formula  functional  energy relative to the starting structure [eV]
HfO2: polar orthorhombic HfO2 with 1 C and 1 Zr added, and 1 Hf and 2 O removed, in charge state +2, structure 1e5ea7  Ours   (PBEsol)  0.94
Si: silicon with 2 O and 1 H added, in charge state −1, structure ee5859  Ours   (PBEsol)  -0.08